{"compound": "(201) monoclinic ordered TeBr0.5Cl0.5 surface", "space_group": "C2/m", "method": "r2SCAN+rVV10", "surface energy [J m-2]": 0.2}
{"compound": "monoclinic wolframite ScNbO4", "method": "r²SCAN", "r²SCAN fraction of the positive part of CTE(300 K) compensated by modes with γ_i < 0 [%]": 9, "direction-averaged CLTE at 300 K (full QHA with r2SCAN) [ppm/°C]": 4.2, "r2SCAN thermal pressure coefficient between 300 and 1000 K [MPa/K]": 2.87}
{"compound": "ZnSb2O4", "space_group": "P42/mbc", "method": "HSEsol", "enthalpy of formation [eV/atom]": -1.4}
{"compound": "cubic As3 Ti4", "space_group": "I-43d", "method": "r2SCAN+rVV10", "enthalpy of formation [eV/atom]": -1.0}
{"compound": "CaRu2As2", "space_group": "I4/mmm", "method": "r²SCAN", "enthalpy of formation [eV/atom]": -0.7}
{"compound": "trigonal Ac1 Hf2 N3", "space_group": "P-3m1", "method": "r2SCAN, for the best-conducting or the mean polarisation", "remark": "above a zero of ε1 at 2.60 eV that is too damped to count", "lowest plasmon energy (best-conducting or mean polarization) [eV]": 13.97}
{"compound": "Ba2HfO4", "space_group": "I4/mmm", "method": "PBE0", "calculated smallest valence-to-conduction band separation at the same k-point [eV]": 5.80, "mass density [g/cc]": 7.36, "signed distance to the hull of all other phases (positive above) [meV per atom]": -10}
{"compound": "hexagonal Rb3 Se2 Te1", "space_group": "P-62m", "method": "r2SCAN+rVV10", "total magnetic moment per atom [Bohr magnetons per atom]": 0.0}